Calculated properties

Crystal & Symmetry & Case & Method & Remark & Result \\
\hline
cristobalite-like germanium diselenide & I-42d & Cu substitutional on Ge (Cu$_\text{Ge}$) & HSE06 & a charge may not be stable; a further charge may be stable; this method missed its lab check & highest stable charge state 3 e; lowest value of q among the stable charge states -3 e \\
ordered Sc$_{0.125}$Al$_{0.875}$N & Cm & Ca substitutional on Sc (Ca$_\text{Sc}$), alloy with an ordered atomic arrangement & HSE06 & a lower state may be missing; a further charge may be stable; not checked against measurements & highest stable charge state 2 e; lowest value of q among the stable charge states -1 e \\
tetragonal barium titanate & - & Ce substitutional on Ba (Ce$_\text{Ba}$) & r2SCAN with HSE06 band edges & the perfect host is probably unstable at 0 K; a further charge may be stable; not checked against measurements & highest stable charge state 2 e \\
Zn$_{2}$SnO$_{4}$ (zinc orthostannate) & P4$_{1}$22 & Al substitutional on Sn (Al$_\text{Sn}$) & HSE06 & not checked against measurements & highest stable charge state 1 e; lowest value of q among the stable charge states -1 e \\
ordered Mg$_{0.5}$Zn$_{0.5}$Se & P-4m2 & Cr substitutional on Zn (Cr$_\text{Zn}$), alloy with an ordered atomic arrangement & DD-RSH-CAM & this method missed its lab check & highest stable charge state 1 e; lowest value of q among the stable charge states -1 e \\
ordered GeSe$_{0.25}$S$_{0.75}$ & P-1 & B substitutional on Ge (B$_\text{Ge}$), ordered alloy, Wyckoff 2i, site coordination 2 S + 1 Se, d$_{avg}$ = 2.47 Å & DD-RSH-CAM & a lower state may be missing; this method missed its lab check & highest stable charge state 1 e; lowest value of q among the stable charge states -1 e \\
wurtzite InN & P63mc & Br on N's site & HSE06 & a further charge may be stable; this method missed its lab check & highest stable charge state 2 e; lowest value of q among the stable charge states 0.00 e \\
rhombohedral Sb2Te3 & R-3m & B on Te's site, on the 6c site with 3 Sb neighbours at a mean 3.00 Å & DD-RSH-CAM & this method missed its lab check & highest stable charge state 0.00 e; lowest value of q among the stable charge states -1 e \\
HfZrO4 & P-1 & Sc on Zr's site, an ordered alloy & r2SCAN with HSE06 band edges & this method missed its lab check & highest stable charge state 1 e; lowest value of q among the stable charge states -1 e \\
InAl3As4 & P-43m & Zr on Al's site, an ordered alloy & HSE06 & a further charge may be stable; this method missed its lab check & highest stable charge state 1 e; lowest value of q among the stable charge states 0.00 e \\
InAl3P4 & P-43m & C on Al's site, an ordered alloy & DD-RSH-CAM & this method missed its lab check & highest stable charge state 1 e; lowest value of q among the stable charge states -1 e \\
ordered AlSb$_{0.75}$As$_{0.25}$ & P-43m & Na substitutional on Al (Na$_\text{Al}$), alloy with an ordered atomic arrangement & r2SCAN+rVV10 with HSE06 band edges & a further charge may be stable & highest stable charge state 0.00 e; lowest value of q among the stable charge states -2 e \\
ordered In$_{0.5}$Al$_{0.5}$P & P-4m2 & Co substitutional on In (Co$_\text{In}$) & r2SCAN with HSE06 band edges & this method missed its lab check & highest stable charge state 1 e \\
ordered Mg$_{0.5}$Zn$_{0.5}$O & Pmc2$_{1}$ & Re substitutional on Mg (Re$_\text{Mg}$), alloy with an ordered atomic arrangement & r2SCAN with HSE06 band edges & - & highest stable charge state 4 e; lowest value of q among the stable charge states 0.00 e \\
rhombohedral yttrium oxyfluoride & - & Rh substitutional on Y (Rh$_\text{Y}$) & r2SCAN with HSE06 band edges & the carriers may be the host's own; a charge may not be stable & highest stable charge state 3 e; lowest value of q among the stable charge states -4 e \\
ordered Ga$_{0.75}$Al$_{0.25}$P & P-43m & B interstitial (B$_\text{i}$), alloy with an ordered atomic arrangement & HSE06 & a lower state may be missing; a charge may not be stable; a further charge may be stable; this method missed its lab check & highest stable charge state 3 e \\
stibnite antimony trisulfide & Pnma & W substitutional on Sb (W$_\text{Sb}$), substitutional on Wyckoff letter c (multiplicity 4), sulfur coordination number 5, mean neighbour distance 2.70 Å & HSE06 & - & highest stable charge state 3 e \\
BiSbTe3 & P2/m & interstitial O, an ordered alloy & r2SCAN+rVV10 with HSE06 band edges & a lower state may be missing; a further charge may be stable; this method missed its lab check & highest stable charge state 0.00 e; lowest value of q among the stable charge states -2 e \\
GaAlSb2 & P-4m2 & S on Sb's site, an ordered alloy & HSE06 & this method missed its lab check & highest stable charge state 1 e; lowest value of q among the stable charge states 0.00 e \\
AlSb (aluminum antimonide) & - & Ca substitutional on Al (Ca$_\text{Al}$) & r2SCAN+rVV10 with HSE06 band edges & a charge may not be stable; this method missed its lab check & highest stable charge state 1 e \\
Mg3CdTe4 & P-43m & Er on Mg's site, an ordered alloy & HSE06 & the carriers may be the host's own; this method missed its lab check & highest stable charge state 1 e \\
monoclinic zirconia & - & Mo substitutional on Zr (Mo$_\text{Zr}$) & HSE06 & - & highest stable charge state 2 e; lowest value of q among the stable charge states -1 e \\
normal spinel magnesium aluminate & - & Co interstitial (Co$_\text{i}$) & HSE06 & a lower state may be missing; this method missed its lab check & highest stable charge state 3 e; lowest value of q among the stable charge states -1 e \\
GaAl3P4 & P-43m & Na on Ga's site, an ordered alloy & HSE06 & - & highest stable charge state 1 e; lowest value of q among the stable charge states -2 e \\